First-principles data

Task: estimate the r2SCAN meta-GGA result for SrCaAgZn intermetallic (Amm2).
Answer: Sr 4d PDOS at EF (states/eV/Sr atom) 0.75, Ca 3d PDOS at EF (states/eV/Ca atom) 0.54, Ag 4d PDOS at EF (states/eV/Ag atom) 0.028 and Zn 3d PDOS at EF (states/eV/Zn atom) 0.005

Q: What does r2SCAN meta-GGA give for NbMn3B2 (niobium manganese boride) (P6/mmm)?
A: The Nb 4d PDOS at EF (states/eV/Nb atom) is 0.75, the Mn 3d PDOS at EF (states/eV/Mn atom) is 0.66 and the B 2p PDOS at EF (states/eV/B atom) is 0.11.

Q: What does r2SCAN meta-GGA give for SrNi2Ir3 (P6/mmm)?
A: The Sr 4d PDOS at EF (states/eV/Sr atom) is 0.14, the Ni 3d PDOS at EF (states/eV/Ni atom) is 0.87 and the Ir 5d PDOS at EF (states/eV/Ir atom) is 1.12.

Q: What does r2SCAN meta-GGA give for Zr6FeAg2 intermetallic (P-62m)?
A: The Zr 4d PDOS at EF (states/eV/Zr atom) is 1.05, the Fe 3d PDOS at EF (states/eV/Fe atom) is 0.69 and the Ag 4d PDOS at EF (states/eV/Ag atom) is 0.097.

Q: What does r2SCAN meta-GGA give for Hf5Sn3 intermetallic (P6_3/mcm)?
A: The Hf 5d PDOS at EF (states/eV/Hf atom) is 0.63, the Sn 5s PDOS at EF (states/eV/Sn atom) is 0.007 and the Sn 5p PDOS at EF (states/eV/Sn atom) is 0.077.

Task: estimate the r2SCAN meta-GGA result for ErRe2 (P63/mmc).
Answer: Er 5d PDOS at EF (states/eV/Er atom) 0.36 and Re 5d PDOS at EF (states/eV/Re atom) 0.75

Task: estimate the r2SCAN meta-GGA result for Ba2RhAg intermetallic (P2_1/m).
Answer: Ba 5d PDOS at EF (states/eV/Ba atom) 0.16, Rh 4d PDOS at EF (states/eV/Rh atom) 0.18 and Ag 4d PDOS at EF (states/eV/Ag atom) 0.013

Task: estimate the r2SCAN meta-GGA result for FePd4Cu5 intermetallic (P4/mmm).
Answer: Fe 3d PDOS at EF (states/eV/Fe atom) 0.97, Pd 4d PDOS at EF (states/eV/Pd atom) 0.21 and Cu 3d PDOS at EF (states/eV/Cu atom) 0.16

Task: estimate the r2SCAN+rVV10 result for Ba6PTe2I3 (C2/m).
Answer: Ba 5d PDOS at EF (states/eV/Ba atom) 0.69, P 3p PDOS at EF (states/eV/P atom) 0.042, Te 5s PDOS at EF (states/eV/Te atom) 0.001, Te 5p PDOS at EF (states/eV/Te atom) 0.035 and I 5p PDOS at EF (states/eV/I atom) 0.031

Task: estimate the r2SCAN meta-GGA result for Pd12Cu6Ge (palladium copper germanide) (R-3).
Answer: Pd 4d PDOS at EF (states/eV/Pd atom) 0.74, Cu 3d PDOS at EF (states/eV/Cu atom) 0.17, Ge 4s PDOS at EF (states/eV/Ge atom) 0.10 and Ge 4p PDOS at EF (states/eV/Ge atom) 0.35

Task: estimate the r2SCAN meta-GGA result for ScCrMn intermetallic (Amm2).
Answer: Sc 3d PDOS at EF (states/eV/Sc atom) 0.81, Cr 3d PDOS at EF (states/eV/Cr atom) 0.47 and Mn 3d PDOS at EF (states/eV/Mn atom) 0.46

Q: What does r2SCAN meta-GGA give for SrCa2Pt2 intermetallic (Cmc2_1)?
A: The Sr 4d PDOS at EF (states/eV/Sr atom) is 0.19, the Ca 3d PDOS at EF (states/eV/Ca atom) is 0.16 and the Pt 5d PDOS at EF (states/eV/Pt atom) is 0.053.

Task: estimate the r2SCAN meta-GGA result for RaZnAm2S5 (I4/mcm).
Answer: Ra 6d PDOS at EF (states/eV/Ra atom) 0.039, Zn 3d PDOS at EF (states/eV/Zn atom) 0.013, Am 6d PDOS at EF (states/eV/Am atom) 0.057, Am 5f PDOS at EF (states/eV/Am atom) 1.86 and S 3p PDOS at EF (states/eV/S atom) 0.31

Q: What does r2SCAN meta-GGA give for Pd5CuSb (palladium copper antimonide) (P4/mmm)?
A: The Pd 4d PDOS at EF (states/eV/Pd atom) is 0.40, the Cu 3d PDOS at EF (states/eV/Cu atom) is 0.36, the Sb 5s PDOS at EF (states/eV/Sb atom) is 0.096 and the Sb 5p PDOS at EF (states/eV/Sb atom) is 0.50.

Q: What does r2SCAN+rVV10 give for RbBeTiTe3 (rubidium beryllium titanium telluride) (P2_1/m)?
A: The Ti 3d PDOS at EF (states/eV/Ti atom) is 0.49, the Te 5s PDOS at EF (states/eV/Te atom) is 0.001 and the Te 5p PDOS at EF (states/eV/Te atom) is 0.032.

Q: What does r2SCAN meta-GGA give for Sc3Mg3PdAu2 (P-62m)?
A: The Sc 3d PDOS at EF (states/eV/Sc atom) is 1.64, the Pd 4d PDOS at EF (states/eV/Pd atom) is 0.15 and the Au 5d PDOS at EF (states/eV/Au atom) is 0.076.